First-principles data

| crystal | space group | system | theory | remark | result |
|---|---|---|---|---|---|
| HgZn3Se2Te2 | P3m1 | -1.5% uniaxial strain along [11-20] | DFT (r2SCAN) | - | cell length a 4.234 angstrom; c 14.09 angstrom; ρ$_{calc}$ 6.215 g cm⁻³; mean nearest-neighbor separation 2.558 angstrom; shortest Te–neighbor distance in the first coordination shell 2.608 angstrom; largest Te–ligand distance in the first coordination shell 2.769 angstrom |
| O3 Te1 | R$\bar{3}$c | -1.6% isotropic strain within the (10$\bar{1}$0) plane | DFT (r2SCAN) | without LO-TO splitting | highest-frequency Γ mode without LO–TO splitting 864 1/cm |